When InBa₃Se₄Br in I4/mcm, tetragonal is calculated with r2SCAN+rVV10 with HSE06 band edges (remark: only lower bounds), the p-type pinning energy E_pin(p) − E_VBM is 0.27 eV and the n-type pinning energy below the conduction band minimum is 1.13 eV.
We ran DFT-HSE06 on an alpha-Sr₂CuB₂O₆(10-1) slab (outermost layer O (out of BO), subsurface Sr, B (out of BO) and O, from the bulk band edges) and found that its CBM depth below vacuum is 1.80 eV.
When Pt on the La site in double perovskite PtZnLa₂O₆ is calculated with DFT-HSE06 (remark: further charges may be stable), the (+/-) CTL above the VBM is 1.31 eV and the (+/-) CTL below the CBM is 2.04 eV.
We ran r2SCAN with HSE06 band edges on interstitial Ge in Hf3GeO8 in I-42m (remark: further charges may be stable) and found that its (4+/2+) CTL above the VBM is 3.24 eV, its (4+/2+) CTL below the CBM is 3.14 eV, its (2+/0) CTL above the VBM is 3.65 eV, its (2+/0) CTL below the CBM is 2.73 eV, its (0/2-) CTL above the VBM is 4.36 eV and its (0/2-) CTL below the CBM is 2.02 eV.
We ran DFT-r2SCAN on Al as a dilute alloying solute in tetragonal diiron boride (remark: it replaces Fe) and found that its solution energy at the solubility limit is 0.35 eV and its solute misfit volume is 1.0 Å³ per solute atom.
We ran r2SCAN+rVV10 with HSE06 band edges on Mn on Si's site in SiSe2 in I4/mcm (remark: further charges may be stable) and found that its FWHM at 300 K of the luminescence from electron capture by a centre of charge 0 is 0.37 eV.
We ran DFT-r2SCAN on a plutonium hexaboride(111) slab in Pm-3m, cubic (outermost layer 3 B, subsurface Pu) and found that its vacuum work function is 4.25 eV.
We ran r2SCAN+U on a disordered solid solution of LaCo₀.₅Ti₀.₅O₃ in Pnma, orthorhombic and found that its mixing energy is -174.2 meV/atom, its mixing enthalpy interaction parameter is -3.484 eV per shared site, its net magnetic spin moment μ_spin is 0.00 μB per atom, its ρ_calc is 6.44 g/cm³ and its volume in excess of the Vegard's law prediction is 1.0 %.
When the (0001) surface of Bi2Mg4O9 in P-3c1 (ending in Mg over 3 O) is calculated with DFT-r2SCAN, the half the trace of the surface stress tensor (tensile positive) is -2.3 N/m.
When a potassium hexabromoselenate(101) slab in P4/mnc, tetragonal (outermost layer Br, subsurface KBr) is calculated with r2SCAN+rVV10, the E_surf is 0.16 J/m2.
We ran r2SCAN+U on an aeschynite-type WCrYO₆(001) slab (outermost layer half a layer of YO₂, subsurface O, from the bulk band edges) and found that its CBM depth below vacuum is 3.27 eV.
We ran r2SCAN+rVV10 on an AuPrSb₂(001) slab in P4/nmm, tetragonal (outermost layer 2 Sb, subsurface Pr and, on the other side, outermost layer Pr, subsurface Sb) and found that its average surface energy is 1.09 J/m2 and its directionally averaged mean tensile surface stress f is -0.4 N/m.
When a S-for-O substitution in Au₂Se₃O₁₀ in Cmc2₁, orthorhombic (8b (0.08, 0.04, 0.18)) is calculated with r2SCAN+rVV10 with HSE06 band edges, the FWHM at 300 K of the luminescence from electron capture by a centre of charge +1 is 0.39 eV.
When an Al-for-Zn substitution in ZnY₂Se₄ spinel is calculated with DFT-HSE06, the (+/0) CTL above the VBM is 1.04 eV and the (+/0) CTL below the CBM is 0.01 eV.
When NpOAt in P4/nmm is calculated with r2SCAN+rVV10, the E above hull is 0.0 meV/atom, the ρ_calc is 9.81 g/cm³ and the formation energy per atom including spin-orbit coupling is -2.423 eV/atom.
We ran r2SCAN with HSE06 band edges on a Ga-for-Ti substitution in Ti₂BaF₁₀ in C2/c, monoclinic (defect formation energy minimized over growth conditions) and found that its defect formation energy at mid-gap is 1.04 eV.